Calculated properties

Formula	Symmetry	Functional	Result
Ca3Zn4Al2	C2/m	DFT-r2SCAN	intraband plasma frequency 4.23 eV; v_F,rms 5.94 ×10⁵ m/s; ρλ 17.5 ×10⁻¹⁶ Ω m²; smallest principal plasma frequency 3.60 eV; highest plasma frequency ω_p in any direction 4.72 eV; ρ_0λ along the best axis 14.1 ×10⁻¹⁶ Ω m²
TiZr2	Cmcm	DFT-r2SCAN	intraband plasma frequency 2.45 eV; v_F,rms 2.78 ×10⁵ m/s; ρλ 24.8 ×10⁻¹⁶ Ω m²; smallest principal plasma frequency 2.14 eV; highest plasma frequency ω_p in any direction 2.63 eV; ρ_0λ along the best axis 20.0 ×10⁻¹⁶ Ω m²
Ba2Pd6SiP	R-3m	DFT-r2SCAN	intraband plasma frequency 2.99 eV; v_F,rms 4.11 ×10⁵ m/s; ρλ 25.0 ×10⁻¹⁶ Ω m²; smallest principal plasma frequency 2.39 eV; highest plasma frequency ω_p in any direction 3.25 eV; ρ_0λ along the best axis 22.2 ×10⁻¹⁶ Ω m²
InN2STi4	P-6m2	DFT-r2SCAN	intraband plasma frequency 3.67 eV; v_F,rms 3.61 ×10⁵ m/s; ρλ 14.2 ×10⁻¹⁶ Ω m²; smallest principal plasma frequency 2.90 eV; highest plasma frequency ω_p in any direction 4.00 eV; ρ_0λ along the best axis 11.9 ×10⁻¹⁶ Ω m²
CoMoTi6	I4/mmm	DFT-r2SCAN	intraband plasma frequency 2.99 eV; v_F,rms 2.32 ×10⁵ m/s; ρλ 14.0 ×10⁻¹⁶ Ω m²; smallest principal plasma frequency 2.19 eV; highest plasma frequency ω_p in any direction 3.32 eV; ρ_0λ along the best axis 11.5 ×10⁻¹⁶ Ω m²
CaO6RuSn	P-31c	DFT-r2SCAN	intraband plasma frequency 1.27 eV; v_F,rms 1.34 ×10⁵ m/s; ρλ 43.4 ×10⁻¹⁶ Ω m²; smallest principal plasma frequency 1.14 eV; highest plasma frequency ω_p in any direction 1.33 eV; ρ_0λ along the best axis 41.5 ×10⁻¹⁶ Ω m²
Cu3Mg2Sc3	Immm	DFT-r2SCAN	intraband plasma frequency 4.46 eV; v_F,rms 4.70 ×10⁵ m/s; ρλ 12.8 ×10⁻¹⁶ Ω m²; smallest principal plasma frequency 4.26 eV; highest plasma frequency ω_p in any direction 4.73 eV; ρ_0λ along the best axis 12.1 ×10⁻¹⁶ Ω m²
AmBi3S6	P21/m	r2SCAN+rVV10	intraband plasma frequency 0.33 eV; v_F,rms 0.62 ×10⁵ m/s; ρλ 327 ×10⁻¹⁶ Ω m²; smallest principal plasma frequency 0.19 eV; highest plasma frequency ω_p in any direction 0.45 eV; ρ_0λ along the best axis 198 ×10⁻¹⁶ Ω m²
Ca2Mg3Rh2	C2/m	DFT-r2SCAN	intraband plasma frequency 4.46 eV; v_F,rms 6.03 ×10⁵ m/s; ρλ 15.4 ×10⁻¹⁶ Ω m²; smallest principal plasma frequency 3.89 eV; highest plasma frequency ω_p in any direction 4.81 eV; ρ_0λ along the best axis 12.9 ×10⁻¹⁶ Ω m²
Au2PdSn	P4/mmm	DFT-r2SCAN	intraband plasma frequency 6.62 eV; v_F,rms 8.41 ×10⁵ m/s; ρλ 9.67 ×10⁻¹⁶ Ω m²; smallest principal plasma frequency 6.61 eV; highest plasma frequency ω_p in any direction 6.63 eV; ρ_0λ along the best axis 9.02 ×10⁻¹⁶ Ω m²
ClGe2La3	Immm	DFT-r2SCAN	intraband plasma frequency 1.15 eV; v_F,rms 2.88 ×10⁵ m/s; ρλ 119 ×10⁻¹⁶ Ω m²; smallest principal plasma frequency 0.95 eV; highest plasma frequency ω_p in any direction 1.34 eV; ρ_0λ along the best axis 85.0 ×10⁻¹⁶ Ω m²
As4Sn3	C2/m	r2SCAN+rVV10	intraband plasma frequency 4.51 eV; v_F,rms 8.13 ×10⁵ m/s; ρλ 21.1 ×10⁻¹⁶ Ω m²; smallest principal plasma frequency 2.05 eV; highest plasma frequency ω_p in any direction 5.80 eV; ρ_0λ along the best axis 12.9 ×10⁻¹⁶ Ω m²
Ca5GaMg4	P4/mmm	DFT-r2SCAN	intraband plasma frequency 4.85 eV; v_F,rms 6.10 ×10⁵ m/s; ρλ 13.8 ×10⁻¹⁶ Ω m²; smallest principal plasma frequency 4.49 eV; highest plasma frequency ω_p in any direction 5.02 eV; ρ_0λ along the best axis 13.1 ×10⁻¹⁶ Ω m²
Mo3Rh5	Amm2	DFT-r2SCAN	intraband plasma frequency 4.18 eV; v_F,rms 3.36 ×10⁵ m/s; ρλ 10.9 ×10⁻¹⁶ Ω m²; smallest principal plasma frequency 3.39 eV; highest plasma frequency ω_p in any direction 4.54 eV; ρ_0λ along the best axis 9.39 ×10⁻¹⁶ Ω m²
Ca2Ir2In3	C2/m	DFT-r2SCAN	intraband plasma frequency 3.60 eV; v_F,rms 4.97 ×10⁵ m/s; ρλ 20.2 ×10⁻¹⁶ Ω m²; smallest principal plasma frequency 2.61 eV; highest plasma frequency ω_p in any direction 4.42 eV; ρ_0λ along the best axis 14.4 ×10⁻¹⁶ Ω m²
Li3NaO6Rh2	C2/m	DFT-r2SCAN	intraband plasma frequency 0.83 eV; v_F,rms 0.97 ×10⁵ m/s; ρλ 77.5 ×10⁻¹⁶ Ω m²; smallest principal plasma frequency 0.58 eV; highest plasma frequency ω_p in any direction 0.99 eV; ρ_0λ along the best axis 60.0 ×10⁻¹⁶ Ω m²
O6Rb2RhTl2	C2/m	DFT-r2SCAN	intraband plasma frequency 1.21 eV; v_F,rms 1.65 ×10⁵ m/s; ρλ 62.6 ×10⁻¹⁶ Ω m²; smallest principal plasma frequency 0.24 eV; highest plasma frequency ω_p in any direction 1.50 eV; ρ_0λ along the best axis 40.6 ×10⁻¹⁶ Ω m²
Cs3PaS6Y2	C2/m	r2SCAN+rVV10	intraband plasma frequency 1.49 eV; v_F,rms 2.33 ×10⁵ m/s; ρλ 55.5 ×10⁻¹⁶ Ω m²; smallest principal plasma frequency 1.13 eV; highest plasma frequency ω_p in any direction 1.65 eV; ρ_0λ along the best axis 45.7 ×10⁻¹⁶ Ω m²
Ca3Ga7Ni4	C2/m	DFT-r2SCAN	intraband plasma frequency 3.75 eV; v_F,rms 4.56 ×10⁵ m/s; ρλ 17.0 ×10⁻¹⁶ Ω m²; smallest principal plasma frequency 2.86 eV; highest plasma frequency ω_p in any direction 4.79 eV; ρ_0λ along the best axis 10.9 ×10⁻¹⁶ Ω m²
Hf2ZrNi9	P4/mmm	DFT-r2SCAN	intraband plasma frequency 2.35 eV; v_F,rms 3.92 ×10⁵ m/s; ρλ 51.8 ×10⁻¹⁶ Ω m²; smallest principal plasma frequency 2.34 eV; highest plasma frequency ω_p in any direction 2.36 eV; ρ_0λ along the best axis 49.3 ×10⁻¹⁶ Ω m²
Sc6PtAu5	Immm	DFT-r2SCAN	intraband plasma frequency 4.96 eV; v_F,rms 5.55 ×10⁵ m/s; ρλ 11.7 ×10⁻¹⁶ Ω m²; smallest principal plasma frequency 4.63 eV; highest plasma frequency ω_p in any direction 5.34 eV; ρ_0λ along the best axis 10.2 ×10⁻¹⁶ Ω m²
CaCu5In	R-3m	DFT-r2SCAN	intraband plasma frequency 4.69 eV; v_F,rms 5.96 ×10⁵ m/s; ρλ 14.2 ×10⁻¹⁶ Ω m²; smallest principal plasma frequency 4.08 eV; highest plasma frequency ω_p in any direction 5.70 eV; ρ_0λ along the best axis 10.3 ×10⁻¹⁶ Ω m²
Y2MgIr4Si3	P-4m2	DFT-r2SCAN	intraband plasma frequency 3.90 eV; v_F,rms 4.06 ×10⁵ m/s; ρλ 14.7 ×10⁻¹⁶ Ω m²; smallest principal plasma frequency 3.47 eV; highest plasma frequency ω_p in any direction 4.09 eV; ρ_0λ along the best axis 13.7 ×10⁻¹⁶ Ω m²
Al5Mn	I4/mcm	DFT-r2SCAN	intraband plasma frequency 2.96 eV; v_F,rms 3.34 ×10⁵ m/s; ρλ 20.6 ×10⁻¹⁶ Ω m²; smallest principal plasma frequency 2.77 eV; highest plasma frequency ω_p in any direction 3.05 eV; ρ_0λ along the best axis 19.4 ×10⁻¹⁶ Ω m²
NiRhZnZr	F-43m	DFT-r2SCAN	intraband plasma frequency 5.07 eV; v_F,rms 4.62 ×10⁵ m/s; ρλ 9.34 ×10⁻¹⁶ Ω m²
C8H4Cl2CuN2S4	C2/m	r2SCAN+rVV10	intraband plasma frequency 0.24 eV; v_F,rms 0.45 ×10⁵ m/s; ρλ 411 ×10⁻¹⁶ Ω m²; smallest principal plasma frequency 0.21 eV; highest plasma frequency ω_p in any direction 0.30 eV; ρ_0λ along the best axis 289 ×10⁻¹⁶ Ω m²
Ge4Pt2Sr3	C2/m	DFT-r2SCAN	intraband plasma frequency 3.65 eV; v_F,rms 6.57 ×10⁵ m/s; ρλ 26.0 ×10⁻¹⁶ Ω m²; smallest principal plasma frequency 1.08 eV; highest plasma frequency ω_p in any direction 5.10 eV; ρ_0λ along the best axis 14.0 ×10⁻¹⁶ Ω m²
MoRhTiZr	P4mm	DFT-r2SCAN	intraband plasma frequency 4.45 eV; v_F,rms 3.82 ×10⁵ m/s; ρλ 10.9 ×10⁻¹⁶ Ω m²; smallest principal plasma frequency 4.16 eV; highest plasma frequency ω_p in any direction 4.59 eV; ρ_0λ along the best axis 10.0 ×10⁻¹⁶ Ω m²
CuHf2Pt9	P4/mmm	DFT-r2SCAN	intraband plasma frequency 4.04 eV; v_F,rms 3.62 ×10⁵ m/s; ρλ 12.0 ×10⁻¹⁶ Ω m²; smallest principal plasma frequency 3.44 eV; highest plasma frequency ω_p in any direction 4.32 eV; ρ_0λ along the best axis 10.4 ×10⁻¹⁶ Ω m²
Al8Mg	I4/mmm	DFT-r2SCAN	intraband plasma frequency 10.20 eV; v_F,rms 13.5 ×10⁵ m/s; ρλ 6.77 ×10⁻¹⁶ Ω m²; smallest principal plasma frequency 10.13 eV; highest plasma frequency ω_p in any direction 10.34 eV; ρ_0λ along the best axis 6.46 ×10⁻¹⁶ Ω m²
IrPt3	P4/nmm	DFT-r2SCAN	intraband plasma frequency 6.75 eV; v_F,rms 4.26 ×10⁵ m/s; ρλ 5.23 ×10⁻¹⁶ Ω m²; smallest principal plasma frequency 5.80 eV; highest plasma frequency ω_p in any direction 7.18 eV; ρ_0λ along the best axis 4.59 ×10⁻¹⁶ Ω m²
AuLa3Rh8	R-3m	DFT-r2SCAN	intraband plasma frequency 3.35 eV; v_F,rms 3.39 ×10⁵ m/s; ρλ 15.8 ×10⁻¹⁶ Ω m²; smallest principal plasma frequency 2.16 eV; highest plasma frequency ω_p in any direction 3.80 eV; ρ_0λ along the best axis 12.5 ×10⁻¹⁶ Ω m²